| compound | symmetry | theory | energy of formation [eV/atom] |
|---|---|---|---|
| monoclinic CdI2O2Sr2 | C2/m, No. 12 | DFT-LDA | -2.35 |
| cubic InMgNiRh | F-43m, No. 216 | PET-OMat-S (machine-learned potential) | -0.35 |